Computed values

With r2SCAN with HSE06 band edges, we obtain for Ba vacancy in BaZrO3 (I4/mcm) (in the growth that favours it most) a formation energy E_f of the defect with charge +2 for a Fermi level at the top of the valence band of 3.34 eV, a formation energy E_f of the defect with charge +1 for a Fermi level at the top of the valence band of 3.65 eV and a formation energy E_f of the defect with charge -2 for a Fermi level at the top of the valence band of 5.06 eV.
Calculations on the Sc₇AsS₅(001) surface (Cmcm, no. 63) (top layer half a layer of Sc, then S and Sc) with r²SCAN yield a vacuum work function of 2.22 eV.